1. RuNiBa₂O₆ [R3̄m]: r2SCAN+U average volume per atom 13.4 Å^3/atom
2. LaAgMgTe$_3$ [P2$_1$/m]: r2SCAN+rVV10 average volume per atom 28.7 Å^3/atom
3. NiGeS [Pca21]: r²SCAN average volume per atom 14.8 Å^3/atom
4. NH$_4$La(SO$_4$)$_2$ (ammonium lanthanum sulfate) [P2$_1$/m]: r²SCAN average volume per atom 11.1 Å^3/atom
5. Bi$_4$SnSe$_7$ [P-3m1]: r2SCAN+rVV10 average volume per atom 28.7 Å^3/atom
6. CsNdTa$_2$O$_7$ [P4/mmm]: r²SCAN average volume per atom 15.6 Å^3/atom
7. Na4CoO4 [P-1]: r2SCAN+U average volume per atom 13.5 Å^3/atom
8. SnSe$_5$ [C2/m]: r2SCAN+rVV10 average volume per atom 25.3 Å^3/atom
9. Ba2RhOF6 [Cc]: r²SCAN average volume per atom 15.4 Å^3/atom
10. Ga$_2$Te$_3$ (gallium(III) telluride) [Imm2]: r2SCAN+rVV10 average volume per atom 31.3 Å^3/atom
11. CrV$_3$S$_8$ [P-6m2]: r2SCAN+rVV10 average volume per atom 17.2 Å^3/atom
12. Ba$_4$RhSbO$_8$ [Cmmm]: r²SCAN average volume per atom 15.8 Å^3/atom
13. NaBa3AuO6 [R-3c]: r²SCAN average volume per atom 16.2 Å^3/atom
14. Bi$_3$O$_2$Se$_3$ [I4/mmm]: r2SCAN+rVV10 average volume per atom 22.6 Å^3/atom
15. Ba3Ru2IrO9 [R-3m]: r²SCAN average volume per atom 13.9 Å^3/atom
16. YScTeO$_6$ [P-31c]: r²SCAN average volume per atom 12.9 Å^3/atom
17. AsS$_2$ [C2]: r2SCAN+rVV10 average volume per atom 23.5 Å^3/atom
18. Cu$_2$CdSiSe$_4$ [I-42m]: r²SCAN average volume per atom 22.4 Å^3/atom
19. In$_2$Cr$_3$O$_8$ [C2/m]: r2SCAN+U average volume per atom 11.2 Å^3/atom
20. Bi$_4$Se$_3$S$_3$ [Pmc2$_1$]: r2SCAN+rVV10 average volume per atom 26.6 Å^3/atom
21. CsLi(NH$_2$)$_2$ [P6$_2$22]: r²SCAN average volume per atom 12.0 Å^3/atom
22. Cd$_4$ZnO$_5$ [R3m]: r²SCAN average volume per atom 15.3 Å^3/atom
23. Na$_3$LiWO$_5$ [P-1]: r²SCAN average volume per atom 11.3 Å^3/atom
24. Hg2Cd3SeS4 [I-4m2]: r2SCAN+rVV10 average volume per atom 25.9 Å^3/atom